DFT results

* isolated Mn atom adsorbed at the B-type ledge of Ru(0001) (triangular microfacet geometry): RPBE (remark: the same calculation in r2SCAN+rVV10 missed its lab check on barriers) upper-terrace diffusion barrier (hopping) 0.159 eV, energy barrier for hops parallel to the step, at its lower edge 0.269 eV, energy barrier for an adatom at the upper step edge to hop down to the lower terrace 0.577 eV, EES (hopping), descent saddle relative to terrace saddle 0.539 eV, exchange barrier for interlayer transport down the step, measured from the upper-edge site 0.891 eV, Ehrlich–Schwoebel barrier for exchange (step-descent saddle energy minus terrace saddle energy) 0.854 eV